First-principles data

Ni3Co2Se8 [C2/m, no. 12] by DFT (r2SCAN) → average Bader charge of Ni 0.50 e, average Bader charge of Co 0.55 e, average Bader charge of Se -0.33 e
Ag2GaAl [R3m, no. 160] by DFT (r2SCAN) → average Bader charge of Ag -0.44 e, average Bader charge of Ga 0.10 e, average Bader charge of Al 0.78 e
SrAg3Ga2 [C2/m, no. 12] by DFT (r2SCAN) → average Bader charge of Sr 1.40 e, average Bader charge of Ag -0.35 e, average Bader charge of Ga -0.18 e
Y3Au4Si4 [Immm] by DFT (r2SCAN) → average Bader charge of Y 1.72 e, average Bader charge of Au -1.00 e, average Bader charge of Si -0.29 e
La2Rh4PtB4 [Fmmm, no. 69] by DFT (r2SCAN) → average Bader charge of La 1.56 e, average Bader charge of Rh -0.45 e, average Bader charge of Pt -0.88 e, average Bader charge of B -0.11 e
Zr2Ti2BiAs [I4mm, no. 107] by DFT (r2SCAN) → average Bader charge of Zr 1.15 e, average Bader charge of Ti 0.70 e, average Bader charge of Bi -1.74 e, average Bader charge of As -1.96 e
Rb3Sc3TiS8 [R-3m, no. 166] by r2SCAN+rVV10 → average Bader charge of Rb 0.81 e, average Bader charge of Sc 1.88 e, average Bader charge of Ti 1.92 e, average Bader charge of S -1.25 e
FeRuIrGe [F-43m, no. 216] by DFT (r2SCAN) → average Bader charge of Fe 0.79 e, average Bader charge of Ru -0.33 e, average Bader charge of Ir -0.94 e, average Bader charge of Ge 0.48 e
Ti3RhIr2 [P4/mmm, no. 123] by DFT (r2SCAN) → average Bader charge of Ti 1.50 e, average Bader charge of Rh -1.38 e, average Bader charge of Ir -1.57 e
Sc2MgHf [P4/mmm, no. 123] by DFT (r2SCAN) → average Bader charge of Sc 1.03 e, average Bader charge of Mg -0.53 e, average Bader charge of Hf -1.54 e
Y6GeC2Se3 [C2/m, no. 12] by DFT (r2SCAN) → average Bader charge of Y 1.82 e, average Bader charge of Ge -1.98 e, average Bader charge of C -2.31 e, average Bader charge of Se -1.44 e
Sr4NiRe2O12 [R-3m, no. 166] by r2SCAN+U → average Bader charge of Sr 1.67 e, average Bader charge of Ni 1.40 e, average Bader charge of Re 3.09 e, average Bader charge of O -1.19 e
Ti4NiN2 [Cmcm] by DFT (r2SCAN) → average Bader charge of Ti 1.41 e, average Bader charge of Ni -1.89 e, average Bader charge of N -1.88 e
Sr2NiZn2As3 [P63/mmc, no. 194] by DFT (r2SCAN) → average Bader charge of Sr 1.41 e, average Bader charge of Ni -0.26 e, average Bader charge of Zn 0.55 e, average Bader charge of As -1.22 e
4M-yttrium selenide fluoride by DFT (r2SCAN) → average Bader charge of Y 2.16 e, average Bader charge of Se -1.33 e, average Bader charge of F -0.83 e
NiP2Se6 [C2] by r2SCAN+rVV10 → average Bader charge of Ni 0.55 e, average Bader charge of P 0.36 e, average Bader charge of Se -0.21 e
Sr3Ag2Sn2 [Pbcm, no. 57] by DFT (r2SCAN) → average Bader charge of Sr 1.34 e, average Bader charge of Ag -0.69 e, average Bader charge of Sn -1.31 e
SrCaMg6 [Amm2] by DFT (r2SCAN) → average Bader charge of Sr 1.15 e, average Bader charge of Ca 1.25 e, average Bader charge of Mg -0.40 e
C2H5O6P [P21/c, no. 14] by r2SCAN+rVV10 → average Bader charge of C 1.08 e, average Bader charge of H 0.45 e, average Bader charge of P 3.89 e, average Bader charge of O -1.39 e
KAuHfTe3 [P21/m, no. 11] by r2SCAN+rVV10 → average Bader charge of K 0.79 e, average Bader charge of Au -0.36 e, average Bader charge of Hf 1.86 e, average Bader charge of Te -0.76 e
Mn2Ga2Ge [C2/m] by DFT (r2SCAN) → average Bader charge of Mn 0.32 e, average Bader charge of Ga -0.06 e, average Bader charge of Ge -0.52 e
K3ScCr2Se6 [C2/m, no. 12] by DFT (r2SCAN) → average Bader charge of K 0.78 e, average Bader charge of Sc 1.82 e, average Bader charge of Cr 1.30 e, average Bader charge of Se -1.13 e
LiTlSnS2 [C2/m] by r2SCAN+rVV10 → average Bader charge of Li 0.87 e, average Bader charge of Tl 0.59 e, average Bader charge of Sn 0.90 e, average Bader charge of S -1.18 e
BaAuBi [P63/mmc, no. 194] by r2SCAN+rVV10 → average Bader charge of Ba 1.35 e, average Bader charge of Au -0.82 e, average Bader charge of Bi -0.53 e
Rb2NiF6 (rubidium hexafluoronickelate(IV)) [Fm-3m, no. 225] by r2SCAN+U → average Bader charge of Rb 0.92 e, average Bader charge of Ni 1.86 e, average Bader charge of F -0.62 e
Ag4ZnSn [P4/mmm, no. 123] by DFT (r2SCAN) → average Bader charge of Ag -0.10 e, average Bader charge of Zn 0.32 e, average Bader charge of Sn 0.09 e
Sr4Ca3Rh2 [C2/m, no. 12] by DFT (r2SCAN) → average Bader charge of Sr 0.83 e, average Bader charge of Ca 0.73 e, average Bader charge of Rh -2.77 e
C7H14O6 [C2] by r2SCAN+rVV10 → average Bader charge of C 0.58 e, average Bader charge of H 0.21 e, average Bader charge of O -1.17 e
MnTiNbSe4 [P1, no. 1] by DFT (r2SCAN) → average Bader charge of Mn 1.15 e, average Bader charge of Ti 1.54 e, average Bader charge of Nb 1.41 e, average Bader charge of Se -1.03 e
CsH2PO4 [P21/m] by DFT (r2SCAN) → average Bader charge of Cs 0.92 e, average Bader charge of H 0.67 e, average Bader charge of P 3.88 e, average Bader charge of O -1.53 e
MnFe2Sb2(PO4)6 [R-3, no. 148] by r2SCAN+U → average Bader charge of Mn 1.64 e, average Bader charge of Fe 2.09 e, average Bader charge of Sb 3.29 e, average Bader charge of P 3.90 e, average Bader charge of O -1.49 e
La2Pt3Si [Pmm2, no. 25] by DFT (r2SCAN) → average Bader charge of La 1.68 e, average Bader charge of Pt -1.32 e, average Bader charge of Si 0.60 e